DFT-r2SCAN predicts that Y2Au2Zn [P4/mbm] has a lightness in the CIE L*a*b* color space of 77, a redness (a*) of 7, a color parameter b* of 10 and a CIELAB chroma of 13.

DFT-r2SCAN predicts that VWMn₄ [F4̄3m] has a formation energy per atom of 0.14 eV/atom.